First-principles data

Cd2SnGeP4 (I-4), substitutional vanadium impurity at the tin site
functional: r2SCAN with HSE06 band edges
transition level above valence band (+1/0): 0.10 eV
transition level below conduction band (+1/0): 1.30 eV
transition level above valence band (0/-1): 0.72 eV
transition level below conduction band (0/-1): 0.68 eV

chalcopyrite CdSnAs2, point defect O(As)
functional: r2SCAN+rVV10 with HSE06 band edges
transition level above valence band (+1/0): 0.27 eV
transition level below conduction band (+1/0): 0.00 eV

NaY(PO4)F (C2/m), point defect Cr(Y)
functional: HSE06 hybrid DFT
remark: further charges may be stable
transition level above valence band (+1/0): 0.55 eV
transition level below conduction band (+1/0): 6.97 eV
transition level above valence band (0/-1): 3.58 eV
transition level below conduction band (0/-1): 3.94 eV
transition level above valence band (-1/-2): 6.87 eV
transition level below conduction band (-1/-2): 0.65 eV

Na2Mg2NiH6 (Pnma), Na vacancy, site 4c at 0.33 0.25 0.56
functional: r2SCAN with HSE06 band edges
transition level above valence band (0/-1): 0.10 eV
transition level below conduction band (0/-1): 2.50 eV

TlHCO2 (Pnna), point defect Pb(Tl)
functional: r2SCAN with HSE06 band edges
transition level above valence band (+1/0): 3.39 eV
transition level below conduction band (+1/0): 1.02 eV
transition level above valence band (0/-1): 3.60 eV
transition level below conduction band (0/-1): 0.81 eV

C8H13CdCl2N5O4 (P-1), point defect V(Cl), crystallographic site 2i, (x, y, z) = (0.49, 0.65, 0.1)
functional: HSE06 hybrid DFT
transition level above valence band (+1/-1): 3.04 eV
transition level below conduction band (+1/-1): 1.41 eV

CrO3 (chromium oxide) (Ama2), point defect Cl(O), on the 4b lattice site at 0.25, 0.28, 0.13
functional: r2SCAN+rVV10 with HSE06 band edges
transition level above valence band (+1/0): 1.72 eV
transition level below conduction band (+1/0): 1.69 eV

CuZn2GaS4 (copper zinc gallium sulfide) (I-42m), point defect V(S)
functional: r2SCAN with HSE06 band edges
transition level above valence band (+2/0): 0.75 eV
transition level below conduction band (+2/0): 1.88 eV
transition level above valence band (0/-1): 2.05 eV
transition level below conduction band (0/-1): 0.58 eV
transition level above valence band (-1/-2): 2.48 eV
transition level below conduction band (-1/-2): 0.15 eV

Ac3Si2S8I (C2/c), point defect V(Si)
functional: r2SCAN+rVV10 with HSE06 band edges
remark: further charges may be stable
transition level above valence band (+4/+2): 0.05 eV
transition level below conduction band (+4/+2): 3.96 eV
transition level above valence band (+2/0): 1.48 eV
transition level below conduction band (+2/0): 2.52 eV
transition level above valence band (0/-2): 1.86 eV
transition level below conduction band (0/-2): 2.15 eV

half-Heusler ScNiSb, point defect H(i)
functional: r2SCAN with HSE06 band edges
remark: further charges may be stable
transition level above valence band (+1/-1): 0.33 eV
transition level below conduction band (+1/-1): 0.06 eV

2H-MoS2 (P63/mmc), Y on Mo's site
functional: DD-RSH-CAM
remark: further charges may be stable
transition level above valence band (0/-1): 0.14 eV
transition level below conduction band (0/-1): 1.34 eV

MgSeO4 (Pnma), point defect N(O), 4c site (0.12, 0.25, 0.79)
functional: HSE06 hybrid DFT
transition level above valence band (+3/+2): 1.43 eV
transition level below conduction band (+3/+2): 4.19 eV
transition level above valence band (0/-1): 2.66 eV
transition level below conduction band (0/-1): 2.97 eV

ordered MgSe0.8S0.2 (Immm), point defect N(Se), crystallographic position 4j, x/a = 0.5, y/b = 0, z/c = 0.3
functional: HSE06 hybrid DFT
remark: further charges may be stable
transition level above valence band (0/-1): 0.03 eV
transition level below conduction band (0/-1): 2.67 eV

C (Fd-3m), point defect N(C)
functional: HSE06 hybrid DFT
transition level above valence band (+1/0): 3.48 eV
transition level below conduction band (+1/0): 1.82 eV
transition level above valence band (0/-1): 4.59 eV
transition level below conduction band (0/-1): 0.72 eV
experiment: C (diamond, Fd-3m): defect level below the conduction band 1.57 eV (for N, donor, substitutional), defect level below the conduction band 1.7 eV (for N, donor)

Si2N2O (Cmc2_1), point defect B(Si)
functional: HSE06 hybrid DFT
transition level above valence band (+1/0): 0.27 eV
transition level below conduction band (+1/0): 6.33 eV
transition level above valence band (0/-1): 1.09 eV
transition level below conduction band (0/-1): 5.52 eV

BaAgAs (barium silver arsenide) (P6_3/mmc), point defect Se(As)
functional: r2SCAN+rVV10 with HSE06 band edges
transition level above valence band (+1/0): 0.69 eV
transition level below conduction band (+1/0): 0.00 eV

SrBi2O6 (strontium bismuth oxide) (P-31m), point defect Li(Sr)
functional: DD-RSH-CAM
transition level above valence band (+3/0): 2.33 eV
transition level below conduction band (+3/0): 1.74 eV
transition level above valence band (0/-1): 2.67 eV
transition level below conduction band (0/-1): 1.40 eV

orthorhombic CaSiN2, point defect S(N), 8c site (0.15, 0.72, 0.04)
functional: r2SCAN with HSE06 band edges
transition level above valence band (+1/-1): 3.97 eV
transition level below conduction band (+1/-1): 0.78 eV

YBS3O12 (C2/c), point defect Cl(O), frac. coords [0.15, 0.15, 0.32], Wyckoff symbol 8f
functional: HSE06 hybrid DFT
transition level above valence band (+1/-1): 3.50 eV
transition level below conduction band (+1/-1): 4.06 eV

ordered ZnSe0.75S0.25 (R3m), point defect Al(Zn), 3a (0, 0, 0)
functional: HSE06 hybrid DFT
transition level above valence band (+1/0): 2.45 eV
transition level below conduction band (+1/0): 0.03 eV

SrCrO4 (strontium chromium oxide) (I4_1/a), point defect As(Cr)
functional: HSE06 hybrid DFT
transition level above valence band (0/-1): 1.06 eV
transition level below conduction band (0/-1): 2.79 eV

Ga2SiSe (I-42d), Se on Ga's site
functional: HSE06 hybrid DFT
transition level above valence band (+1/0): 0.18 eV
transition level below conduction band (+1/0): 1.57 eV
transition level above valence band (0/-1): 0.51 eV
transition level below conduction band (0/-1): 1.25 eV

Mg2HgTe3 (magnesium mercury telluride) (Cc), point defect H(i)
functional: DD-RSH-CAM
transition level above valence band (+1/-1): 1.51 eV
transition level below conduction band (+1/-1): 1.05 eV

ordered AgTe0.5S1.5 (Cc), point defect S(i)
functional: DD-RSH-CAM
transition level above valence band (+1/0): 0.78 eV
transition level below conduction band (+1/0): 1.80 eV
transition level above valence band (0/-1): 1.93 eV
transition level below conduction band (0/-1): 0.65 eV
transition level above valence band (-1/-2): 2.44 eV
transition level below conduction band (-1/-2): 0.15 eV